r2SCAN+rVV10 run on Cu(100), with half a layer of Cl in fourfold hollows (c(2×2)), reaction Cl* + H2 → H* + HCl, slab cell with a surface area of 1.01 nm² finished: length of the new H-Cu bond in the product = 1.85 Å